Computed values

## Pb2RuBiO6 (P21/c), (001) surface, 12.5 Å film
hybrid DFT (HSE06) results
remark: not the ground state
mean distance to the nearest neighbour: 2.056 Å
distance between the film's outermost nuclei: 11.71 Å
shortest distance between two atoms: 1.798 Å

## CaMg6VO8 (P4/mmm), neutral V-on-Mg antisite (site 2 of 3), 32-atom cell
DFT (LDA) results
remark: doubtful: the moment doesn't fit the electron count, so bands are partly filled on this k-mesh
net spin moment of the cell: 8.875 μB
largest spin moment on one atom: 3.031 μB

## La<sub>6</sub>SnO<sub>12</sub> (R-3), La<sub>i</sub> (q = 0) center, periodic cell with 38 atoms
DFT (LDA) results
density of states within about 0.4 eV of the Fermi level: 0.757 states/eV per atom

## Nb<sub>2</sub>FeGa<sub>3</sub> (P6<sub>3</sub>/mmc)
hybrid DFT (HSE06) results
calculated band gap: 0.00 eV

## ZrSnPtS<sub>6</sub> (Cm)
r2SCAN+rVV10 results
lattice constant a: 18.28 Å
lattice constant b: 3.627 Å
lattice constant c: 5.832 Å
density: 5.130 g/cm³
mean distance to the nearest neighbour: 2.461 Å
β of the conventional cell: 90.72 °

## WPt6Ni (P4/mmm), neutral Pt vacancy (next to 8 Pt and 4 W), 32-atom cell
hybrid DFT (HSE06) results
remark: doubtful
net spin moment of the cell: 6.141 μB

## IrCo (10-11) surface (R-3m), 4.5 Å thick film
hybrid DFT (HSE06) results
remark: doubtful: the cells may be in different spin or electronic states, so their differences needn't come from the stated change
net moment: 1.18 μB/atom

## HgZn<sub>2</sub>Se<sub>2</sub>Te (11-20) surface (P3m1), 6.3 Å thick film
MS0 results
electron affinity: 4.05 eV

## Au<sub>5</sub>Zn<sub>4</sub>Ge (110) surface (P4/mmm), 4.5 Å thick film
optPBE-vdW results
remark: doubtful
density of states within about 0.2 eV of the Fermi level: 0.306 states/eV per atom

## tetragonal perovskite lead titanate, Sn<sub>Pb</sub> center, 1 out of 8
DFT-PBEsol results
calculated widest gap near the Fermi level: 1.361 eV
calculated gap between filled and empty levels: 1.361 eV

## BaMn2Ge2 (I4/mmm), (100) surface, 4.0 Å film
hybrid DFT (HSE06) results
work function: 2.97 eV

## antifluorite magnesium germanide, Re<sub>Mg</sub> center, 1 out of 16
DFT (r2SCAN) results
substitution energy: 3.67 eV

## In<sub>6</sub>PAsSb<sub>4</sub> (P1), Te<sub>Sb</sub> center (site 3 of 4), 1 out of 8
DFT (LDA) results
remark: doubtful: it includes the strain energy of another functional's geometry
substitution energy: -0.02 eV

## BaS<sub>2</sub>O (Aea2)
DFT (r2SCAN) results
remark: doubtful: two programs disagree under PBEsol
mean electron mass: 0.90 m_e

## SrPbHf<sub>2</sub>O<sub>6</sub> (Amm2), N<sub>O</sub> center (site 4 of 4), 1 out of 18
optB88-vdW results
net spin moment of the cell: 1 μB
largest spin moment on one atom: 0.478 μB

## Hf<sub>2</sub>GaN (10-10) surface (P6<sub>3</sub>/mmc), 5.5 Å thick film
DFT (r2SCAN) results
surface energy: 2.14 J/m2